First-principles data

| Crystal | Space group | Theory | Remark | E_mix (ref. K2CdPbO4 and Cs2CdPbO4, both P2/m) [meV atom⁻¹] |
|---|---|---|---|---|
| CsKCdPbO4 | P2/m | HSE06 | doubtful: it includes the strain energy of another functional's geometry | 38.16 |